Crystal	Symmetry	Theory	Result
Cd1 F8 Y2	C2/m	r2SCAN meta-GGA	nearest neighbours (Y–F) 2.22 Å; nearest neighbours (Cd–F) 2.27 Å
NiCr2Te6	P-31m	r2SCAN+rVV10	states at the Fermi level 0.41 per eV per atom
Ag3 Cl6 Sc1	R-3	r2SCAN meta-GGA	distance to the next valence band 0.00 eV
C12H13ClN2O3	P21	r2SCAN+rVV10	energy of formation -0.09 eV/atom
F3 Nb1 O2 Rb2	Pnma	r2SCAN meta-GGA	energy above hull 0.0 meV/atom; cohesive energy 5.13 eV/atom; density 4.21 g/cm³
TiPtAl	P-62m	r2SCAN meta-GGA	colour CIELAB (L*) 80; colour CIELAB (a*) -1; colour CIELAB (b*) 1; colour CIELAB (C*) 1
B1 Ni4 Tm1	P6/mmm	r2SCAN meta-GGA	states at the Fermi level per eV per atom of its element (Tm 5d) 0.27; states at the Fermi level per eV per atom of its element (Ni 3d) 0.35; states at the Fermi level per eV per atom of its element (B 2p) 0.23
Cr1 Mo5 W4	P4/mmm	r2SCAN meta-GGA	states at Fermi level with spin-orbit coupling 0.50 per eV per atom